Simulation summary

Q: What does r²SCAN give for a 2D sheet of PtS2 (bilayer, parallel stacking, S over S)?
A: The valence band maximum below the vacuum level is 6.31 eV.